Simulation summary

[DD-PBE0 on HSE06 geometries] 4H-SiC (P6_3mc, hexagonal), Ru atom occupying a Si lattice site (RuSi), 4H polytype, charge +1, spin 1/2, on the hexagonal site of Si, about C1 symmetry, nucleus: Ru with 4 C at 1.95 to 1.97 Å, part of the defect and with the most spin (remark: transition-metal guests' couplings missed their lab check; sensitive to the k-mesh; rough, as it's sensitive to the k-mesh; the orbital term is left out, and may be large): ¹⁰¹Ru isotropic hyperfine constant = 43.1 MHz, axial component b of the ¹⁰¹Ru hyperfine tensor (A∥ = A_iso + 2b) = 25.8 MHz
[PBEsol on HSE06 geometries] ZnO, Ru atom occupying a Zn lattice site (RuZn), charge 0, spin 2, about Cs symmetry, nucleus: Ru with 4 O at 2.08 to 2.21 Å, part of the defect and with the most spin (remark: transition-metal guests' couplings missed their lab check; the orbital term is left out, and may be large): ¹⁰¹Ru isotropic hyperfine constant = 41.4 MHz, axial component b of the ¹⁰¹Ru hyperfine tensor (A∥ = A_iso + 2b) = -7.42 MHz